We ran r2SCAN on AgBiVO5 (C2/c) and found that its density of states at the Fermi level with spin-orbit coupling is 0.06 per eV per atom.
When Y3Ag4Sn2Si2 (Immm) is calculated with r2SCAN, the density of states at the Fermi level with spin-orbit coupling is 0.23 per eV per atom.
We ran r2SCAN on Au5Sn2Ge2 (C2/m) and found that its density of states at the Fermi level with spin-orbit coupling is 0.32 per eV per atom.
When CoIr3 (P4/mmm) is calculated with r2SCAN, the density of states at the Fermi level with spin-orbit coupling is 0.86 per eV per atom and the spin-orbit-corrected cohesive energy E_coh is 5.93 eV per atom.